Formula	System	Theory	Remark	Result
unsupported 6-cation-layer HfO$_{2}$ (001) slab cleaved from the monoclinic P21/c phase	2×1 cell with bare faces: 1 Y substituted for Hf, 1 H_i, 53 Å² cell, dopant layer = outermost cation layer	r²SCAN+rVV10	not checked against measurements	doping energy with bixbyite Y$_{2}$O$_{3}$ and H$_{2}$O as reservoirs and monoclinic HfO$_{2}$ as product phase -1.836 eV per Y; change in the vacuum level difference across the slab relative to the undoped slab (surface closer to the dopants minus surface farther away) -0.65 eV
free-standing (111) slab of polar orthorhombic (Pca21) Hf$_{0.5}$Zr$_{0.5}$O$_{2}$ with 6 cation layers	P along c, Hf/Zr alternating planes, 1×2, +P face capped with 2 OH⁻ and −P face with 2 H⁺, 2×Y_Hf and 1×V_O per 91 Å² cell, dopants in the topmost cation layer at the OH⁻-capped +P face	r²SCAN on r²SCAN+rVV10 geometries	not checked against measurements; includes a lasting rearrangement of the host	dopant solution energy (bixbyite Y$_{2}$O$_{3}$ consumed, monoclinic HfO$_{2}$ formed) -1.046 eV per Y